When LiLuMg18Se16S4 (P4/mmm) is calculated with r2SCAN with independent particles and G0W0's gap, the Abbe number is 24.8, the spread of the onset of absorption between polarisations is 0.01 eV, the electronic permittivity by independent particles is 5.22, the limiting solar efficiency of a film 500 nm thick is 0.0 % and the absorption coefficient at 589 nm is 0.00 per μm. When K3MgTiBr9 (P63) is calculated with r2SCAN with independent particles and HSE06's gap, the Abbe number is 7.1, the spread of the onset of absorption between polarisations is 0.01 eV, the electronic permittivity by independent particles is 3.54, the limiting solar efficiency of a film 500 nm thick is 5.5 % and the absorption coefficient at 589 nm is 0.00 per μm. We ran r2SCAN with independent particles and HSE06's gap on As2I12Mg3 (P622, No. 177) and found that its Abbe number is 8.6, its spread of the onset of absorption between polarisations is 0.02 eV, its electronic permittivity by independent particles is 3.30, its limiting solar efficiency of a film 500 nm thick is 0.7 % and its absorption coefficient at 589 nm is 0.00 per μm. We ran r2SCAN with independent particles and HSE06's gap on GeO20Sb12 (I23, No. 197) and found that its Abbe number is 16.4, its spread of the onset of absorption between polarisations is 0.00 eV, its electronic permittivity by independent particles is 5.33, its limiting solar efficiency of a film 500 nm thick is 0.2 % and its absorption coefficient at 589 nm is 0.00 per μm.